Computed values

## low-density a-InGaZnO4 model with ρ = 5.53 g·cm⁻³, O atom (of a hydroxyl; neighbours In at 2.06 Å (which has 5 O), In at 2.10 Å (6 O); H at 0.988 Å; 0.99 Å from the defect) at interstitial H (charge +1; as a hydroxyl; nearest metals In at 2.6 Å, In at 2.6 Å, Ga at 2.8 Å, Zn at 3.1 Å and In at 3.1 Å), 1 eV broadening applied, energy calibrant: measured ZnO peak
LAK with a full core hole on r²SCAN geometries results
remark: such values missed their lab check; a learned potential made the glass; includes a lasting rearrangement of the glass
peak energy of the O K-edge absorption (5th of 5 peaks): 546.8 eV